hybrid DFT (HSE06) predicts that Zn5Pd4Zr (space group P4/mmm, #123) (remark: doubtful: it includes the strain energy of another functional's geometry) has an E_form of -0.62 eV/atom.
DFT (PBEsol) gives a selenium-on-indium substitution in indium(III) phosphide (1/16 substitution) a substitution energy of 3.03 eV.
DFT (r2SCAN) gives Cr3Mn3O8 (space group C2/m) (remark: not the ground state) a unit cell dimension a of 10.38 angstrom, a b lattice parameter of 5.964 angstrom and a unit cell dimension c of 5.918 angstrom.
DFT (PBEsol) predicts that a selenium-on-antimony substitution in Al6PAs4Sb (space group Pm, #6) (1/4 substitution) (remark: doubtful) has a substitution energy of -0.80 eV.
hybrid DFT (HSE06) gives a thin (100)-oriented layer of MnBaN3 (approximately 8 Å thick, indexed in the ordered unit cell, with Tc on the outermost Mn sites) a calculated bandgap of 0.00 eV.
DFT (PBEsol) predicts that the (110) surface of Au2Ag3Cu2 (space group Cmmm) (12.0 Å film) has a density of electronic states g(E) within roughly 0.2 eV on either side of the Fermi level of 0.293 states/eV per atom.
DFT (r2SCAN) gives the neutral zirconium vacancy (site 1 of 2) in NbZr3C4 (space group Cmmm, #65) (32-atom cell, chemical potentials of the pure elements) a defect formation energy of 7.65 eV.
DFT (PBEsol) gives Ga2Zn2N2SO (space group Pm, #6) a B0 of 133 GPa.
HISS predicts that an InZnSc(11-20) slab (space group P63mc, #186) (t_film = 8.9 Å) (remark: doubtful: it includes the strain energy of another functional's geometry) has a specific surface energy of 1.39 J/m².
r2SCAN+D3(BJ)-ATM gives Cd5MgS2Se4 (space group R3, #146) a calculated max. energy gap near EF of 1.605 eV and a calculated HOMO-LUMO energy gap ΔEHL of 1.605 eV.
AM05 predicts that a TeSe(001) slab (space group P212121, #19) (t_film = 11.2 Å) has a calculated bandgap of 0.65 eV. As measured, bulk Se0.5Te0.5 (alloy, P3121) has an optical gap of 0.75 eV (approximate, nominal composition, optical absorption).
PBEsol+DMFT predicts that a tantalum-on-platinum substitution in L12 Pt3V (1/24 substitution) has a largest paramagnetic-state d-shell local moment at long times of 1.612 μB and a largest instantaneous d-shell magnetic moment of 2.343 μB.
DFT (r2SCAN) gives Bi2RhCa (space group P4/nmm, #129) an E_form of -0.54 eV/atom.
hybrid DFT (HSE06) gives Y6AsSb5 (space group C2/m, #12) a density of electronic states g(E) within roughly 0.4 eV on either side of the Fermi level of 0.089 states/eV per atom.
DFT (PBEsol) predicts that the (110) surface of Fe4Pd4Ni (space group I4/mmm) (11.4 Å film) has a ⟨dNN⟩ of 2.578 angstrom, a geometric slab thickness excluding atomic radii of 9.576 angstrom and a shortest interatomic distance of 2.554 angstrom.
DFT (r2SCAN) gives the neutral selenium vacancy (3-fold site) in ThLi2Cs2Se4 (space group C2/m, #12) (27-site supercell) (remark: doubtful) a calculated max. energy gap near EF of 1.905 eV and a calculated HOMO-LUMO energy gap ΔEHL of 0.406 eV.